## amorphous SiO2 network, reaction Si-O + HCl → Si-Cl + H-O of one molecule with one Si-O bond, at the saddle point, for one site chosen for a low-lying TS (bond length 1.62 Å, attacked Si neighbors: 4 O, leaving O neighbors: 2 Si, Si–O–Si angle: 128°)
r2SCAN+rVV10 results
remark: a learned potential made the glass; the highest of 2 saddles; a higher saddle may lie on the way
distance of the departing oxygen atom from the attacked silicon atom: 2.37 Å
Si···Cl separation of the attacked centre and the guest molecule's Cl: 2.10 Å
d(Cl_molecule–H_transferred): 2.52 Å
distance between the leaving-group oxygen and the transferring hydrogen: 0.98 Å